Ir$_\text{Rh}$ (next to 1 P) in Rh$_{2}$Ni$_{2}$AsP (No. 99) (site fraction 1/8) was studied in r²SCAN, where its substitution energy equals 0.89 eV.

Within PBEsol, Ba$_{2}$MgAu$_{6}$Si(11$\bar{2}$0) (No. 166) (13.5 Å thick) is found to have a work function of 4.04 eV.